First-principles data

SevenNet-0 (machine-learned potential) run on orthorhombic hafnium zirconium oxide (HfZr3O8) [Pmm2], +4.5% shear deformation between [100] and [010] finished: strain energy per atom = 10.58 meV atom⁻¹, shear stress = 6.492 GPa
GFN1-xTB (tight binding) run on SnPbGe2Si16 [Pm], +4.5% biaxial strain in the (001) plane finished: cell volume per atom = 25.1 Å³ per atom
DFT-HSE06 run on platinum selenide (PtSe2), two-dimensional structure, under an in-plane biaxial strain of +1.2% (remark: doubtful: the k-points may have missed a band edge, or a crossing of bands) finished: IP = 6.28 eV
DFT-r2SCAN run on monoclinic Ta3NbCN3 [Cm], under 3 GPa pressure finished: cell volume per atom = 13.1 Å³ per atom
DFT-r2SCAN run on rhombohedral ruthenium nickel germanide (RuNiGe4) [R-3m] finished: lattice constant a = 4.063 Å, lattice constant c = 20.20 Å, density ρ = 7.768 g/cm^3, mean distance to the closest neighbouring atom = 2.472 Å, shortest center-to-vertex distance in the Ni coordination polyhedron = 2.449 Å, maximum first-shell Ni–neighbour separation r_max = 2.484 Å
MEAM (force field) run on cubic aluminum nitride (AlN) [F-43m], under biaxial strain of +2.25% in the (111) plane, other dimensions fixed finished: strain energy per atom = 16.66 meV atom⁻¹, average of the two in-plane principal stresses (tension taken as positive) = 10.79 GPa
HSE06@PBE run on trigonal Mg2Br3I [P3m1], under 2 GPa pressure finished: calculated min. direct gap = 4.046 eV
PBE+D3(BJ) run on W2Se3Te [P-3m1], P-3m1 order with 20% unlike pairs finished: lattice constant a = 3.332 Å, lattice constant c = 26.07 Å, density ρ = 9.700 g/cm^3, mean distance to the closest neighbouring atom = 2.569 Å